First-principles data

reaction Rh(hfac)(CO)2* + O* → Rh(CF3C(O)CC(CF3)O)(CO)2* + OH* on Rh(211) precovered with 5.6 O per nm², 1.78 nm² cell, hfac: hexafluoroacetylacetonate by rev-vdW-DF2 (remark: this method missed its lab check on clean surfaces' barriers; it binds differently on the clean surface; the clean surface's cell may differ in width) -> transition-state destabilization relative to the clean surface, both energies referenced to the gas (positive = less stable) 2.52 eV
reaction Ru(dmpd)2* → Ru(CH3C(CH)CHC(CH2)CH3)(dmpd)* + H* on Ru(10-15) precovered with 11.8 H per nm², 1.69 nm² cell, dmpd: 2,4-dimethylpentadienyl by RPBE//rev-vdW-DF2 (remark: it binds differently on the clean surface) -> transition-state destabilization relative to the clean surface, both energies referenced to the gas (positive = less stable) 2.54 eV
MoBr4* → MoBr3* + Br* on Mo(110) precovered with 10.7 CO/nm², slab area 1.12 × 10⁻¹⁴ cm² per cell by RPBE//rev-vdW-DF2 (remark: the clean surface's value is doubtful; it binds differently on the clean surface) -> transition-state destabilization relative to the clean surface, both energies referenced to the gas (positive = less stable) 5.16 eV
the reaction CH3OH* → CH3O* + H* on Ir(111) precovered with 1.9 (MeCp) per nm², 1.61 nm² cell by optB88-vdW//rev-vdW-DF2 (remark: the same calculation in rev-vdW-DF2 missed its lab check on clean surfaces' barriers; it binds differently on the clean surface; the clean surface's cell may differ in width) -> transition-state destabilization relative to the clean surface, both energies referenced to the gas (positive = less stable) 0.04 eV